Computed values

[r²SCAN+rVV10] wurtzite InP: Pugh's ratio B/G = 2.11, longitudinal acoustic velocity = 4.92 km s⁻¹, transverse sound velocity = 2.65 km s⁻¹, Debye-averaged speed of sound = 2.96 km s⁻¹, T_Debye = 299 K, glass limit of κ_lat = 0.66 W m⁻¹ K⁻¹; vs expt.: InP (F-43m): longitudinal speed of sound = 5.13 km/s, transverse speed of sound = 3.1 km/s; InP (cubic, F-43m): Debye temperature = 420 K (300 K)
[r²SCAN+rVV10 shifted to the HSE06 gap] CeRb₂Sb₂O₆ (space group C2/m): absorption threshold for vertical transitions at α = 1 μm⁻¹ = 3.54 eV, calculated absorption onset energy minus bandgap = 0.24 eV, absorption threshold for vertical transitions at α = 10 μm⁻¹ = 3.67 eV, α_direct at λ = 589 nm = 0.00 per μm, η_max of an ideal 0.5 μm thick solar cell (direct transitions only) = 1.1 %
[DFT (r2SCAN)] 2H-GaAgO₂ (space group P6₃/mmc): Pugh's ratio B/G = 3.28, longitudinal acoustic velocity = 5.57 km s⁻¹, transverse sound velocity = 2.59 km s⁻¹, Debye-averaged speed of sound = 2.92 km s⁻¹, T_Debye = 380 K, glass limit of κ_lat = 1.1 W m⁻¹ K⁻¹
[DFT (r2SCAN)] Sc₃PtNa₃O₈ (space group R3̄m): electron effective mass = 0.94 m₀